DFT results

Task: estimate the SevenNet-l3i5 (machine-learned potential) result for the (110) facet of Ca<sub>2</sub>CdAs<sub>2</sub> in #36 (slab thickness = 12.4 Å).
Answer: surface energy 0.8 J/m2

Q: What does HSE give for the (100) face of RbK2NbO4 in I-42m (5.9 Å film) (remark: doubtful: it includes the strain energy of another functional's geometry)?
A: The surface energy is 0.3 J/m2.

Q: What does r²SCAN give for the (100) facet of ZrIrCu in #63 (slab thickness = 8.4 Å)?
A: The surface energy is 2.1 J/m2.

Q: What does HISS give for the (100) surface of RbCuF3 in I4/mcm (11.8 Å film) (remark: doubtful: it includes the strain energy of another functional's geometry)?
A: The surface energy is 0.2 J/m2.

Q: What does LAK give for the (110) facet of AlVO<sub>4</sub> (aluminum vanadate) in #63 (slab thickness = 9.1 Å) (remark: doubtful: it includes the strain energy of another functional's geometry)?
A: The surface energy is 1.7 J/m2.

Q: What does GGA-PBEsol give for the (100) facet of CaPd<sub>2</sub>Sb in #62 (slab thickness = 11.3 Å)?
A: The surface energy is 1.2 J/m2.

Task: estimate the HSE result for the (110) facet of YRhPdZn in #216 (slab thickness = 4.5 Å) (remark: doubtful: it includes the strain energy of another functional's geometry).
Answer: surface energy 1.0 J/m2

Q: What does r2SCAN+rVV10 give for the (101) facet of HfAgGe<sub>2</sub> in #129 (slab thickness = 7.1 Å)?
A: The surface energy is 1.7 J/m2.

Task: estimate the GGA-PBEsol result for the (110) facet of MgScZr<sub>2</sub> in #99 (slab thickness = 8.9 Å).
Answer: surface energy 1.4 J/m2

Task: estimate the r2SCAN+SOC result for the (11-20) facet of LaPtBi (lanthanum platinum bismuthide) in #186 (slab thickness = 4.7 Å) (remark: doubtful: it includes the strain energy of another functional's geometry).
Answer: surface energy 0.7 J/m2

Task: estimate the r2SCAN+rVV10 result for the (10-10) facet of V<sub>2</sub>Mo<sub>3</sub>Cr<sub>4</sub> in #164 (slab thickness = 3.6 Å).
Answer: surface energy 3.5 J/m2

Task: estimate the MACE-MPA-0 (machine-learned potential) result for the (100) facet of Rb<sub>2</sub>NiBr<sub>5</sub> in #107 (slab thickness = 14.9 Å).
Answer: surface energy 0.1 J/m2

Q: What does LDA give for the (110) facet of Mg<sub>2</sub>ZnO<sub>3</sub> in #36 (slab thickness = 9.8 Å)?
A: The surface energy is 1.6 J/m2.

Task: estimate the optB88-vdW result for the (100) facet of LaAu<sub>2</sub>GaSn in #129 (slab thickness = 4.5 Å) (remark: doubtful: it includes the strain energy of another functional's geometry).
Answer: surface energy 1.1 J/m2

Task: estimate the GGA-PBEsol result for the (001) facet of Ti<sub>2</sub>Ge in #129 (slab thickness = 14.2 Å).
Answer: surface energy 1.7 J/m2

Task: estimate the HSE12s result for the (110) surface of Sc2RuCo in Fm-3m (6.6 Å film) (remark: doubtful: it includes the strain energy of another functional's geometry).
Answer: surface energy 2.2 J/m2

Q: What does vdW-DF2 give for the (100) surface of MgPtIn4 in I4/mcm (6.9 Å film) (remark: doubtful: it includes the strain energy of another functional's geometry)?
A: The surface energy is 0.3 J/m2.

Q: What does optPBE-vdW give for the (001) facet of SrAg<sub>2</sub>Te<sub>2</sub> in #15 (slab thickness = 10.1 Å) (remark: doubtful: it includes the strain energy of another functional's geometry)?
A: The surface energy is 0.3 J/m2.

Q: What does r²SCAN give for the (100) facet of Ga<sub>2</sub>Sn<sub>2</sub>Bi in #127 (slab thickness = 8.6 Å)?
A: The surface energy is 0.3 J/m2.

Q: What does r²SCAN give for the (110) facet of ordered IrIn<sub>0.2</sub>Ga<sub>0.8</sub> in #123 (slab thickness = 8.5 Å)?
A: The surface energy is 1.5 J/m2.

Q: What does r2SCAN+SOC give for the (10-10) surface of Ta5Mo in P-3m1 (4.0 Å film) (remark: doubtful: it includes the strain energy of another functional's geometry)?
A: The surface energy is 3.0 J/m2.

Q: What does HSE give for the (100) facet of HPN<sub>2</sub> in #19 (slab thickness = 9.3 Å) (remark: doubtful: it includes the strain energy of another functional's geometry)?
A: The surface energy is 2.2 J/m2.

Task: estimate the GGA-PBEsol result for the (11-20) facet of Mo<sub>3</sub>Ru<sub>5</sub> in #187 (slab thickness = 6.8 Å).
Answer: surface energy 3.2 J/m2

Task: estimate the PET-OMat-S (machine-learned potential) result for the (101) facet of ordered Hf<sub>2</sub>Ge<sub>0.5</sub>Si<sub>0.5</sub> in #124 (slab thickness = 10.2 Å).
Answer: surface energy 2.0 J/m2